According to r2SCAN, PbCd5Te6 in R3 has a cell volume per atom of 37.1 Å3/atom. At the PBEsol level, CdScSe₂ in P4/mmm (remark: without LO-TO splitting) shows a highest-frequency Γ mode without LO–TO splitting of 196 cm-1.